formula & symmetry & functional & result \\
\hline
SrN3Br & P21/m & HSE06+BSE & binding energy of the lowest zero-momentum exciton 2.110 eV; refractive index at λ = 589 nm from the Bethe–Salpeter equation 2.002 \\
Na3AgTe & P63/m & DFT-PBEsol & ΔE_f -0.42 eV per atom \\
Ba2Rh & #186 & DFT-r2SCAN & resistivity ρ at 300 K 67.2 uOhm cm \\
Mn4Rh4Bi3Sb & #215 & SevenNet-l3i5 (machine-learned potential) & ΔE_f -0.14 eV per atom \\
Pt3Se8 & R-3 & DFT-PBEsol & computed band gap 0.00 eV \\
RbK2NaCl4 & #10 & rev-vdW-DF2 & computed minimum direct band gap 4.670 eV \\
CrGe2 & #180 & PBE0 & computed band gap 1.76 eV \\
Y2IrAgC & P4/mmm & DFT-HSE06 & ΔE_f -0.65 eV per atom \\